DFT results

Calculations on a sheet of MoVS4 with GGA-PBE yield a N(E) within ~0.2 eV of E_F of 0.531 states/eV per atom.
Calculations on tetragonal IrCu2 (I4/mmm, #139) with LDA yield a N(E) within ~0.2 eV of E_F of 0.872 states/eV per atom and an average v_F of 3.874 10⁵ m/s.